Computed values

With r2SCAN, we obtain for CaAlBO4 (I-4) a net moment of 0.00 μB per atom. Calculations on α-Y2Si2O7 (P-1) with r2SCAN yield a net moment of 0.00 μB per atom. Calculations on Mg2CdAs2 (P-3m1) with r2SCAN yield a net moment of 0.00 μB per atom. With r2SCAN, we obtain for ZnGeI2Br4 (C2/c) a net moment of 0.00 μB per atom. With r2SCAN+U, we obtain for W(AsO3)(AsO4) (P213) a net moment of 0.00 μB per atom. With r2SCAN, we obtain for Cu9Sn8 (Fmm2) a net moment of 0.00 μB per atom. Calculations on Na2CuV2O8 (P21) with r2SCAN+U (remark: the magnetic order is undecided) yield a net moment of 0.08 μB per atom. Calculations on LiRhTe2 (R-3m) with r2SCAN yield a net moment of 0.00 μB per atom.